Simulation summary

With r2SCAN+rVV10, we obtain for La3ScO6 (R-3) a net spin moment of 0.00 μ_B/atom.
Calculations on La3AuO (Pnma) with DFT (r2SCAN) yield a net spin moment of 0.00 μ_B/atom.
Calculations on SrCeO3 (Pnma) with DFT (PBEsol) yield a net spin moment of 0.00 μ_B/atom.
Calculations on Y2ZnS4 (Pnma) with DFT (r2SCAN) yield a net spin moment of 0.00 μ_B/atom.
With DFT (r2SCAN), we obtain for SrSnO3 (R-3) a net spin moment of 0.00 μ_B/atom.
With r2SCAN+D4, we obtain for YSe5 (Cmcm) a net spin moment of 0.00 μ_B/atom.
Calculations on YbMg2Bi2 (P-3m1) with r2SCAN+rVV10 yield a net spin moment of 0.00 μ_B/atom.
Calculations on YGaTeO6 (P-31c) with DFT (r2SCAN) yield a net spin moment of 0.00 μ_B/atom.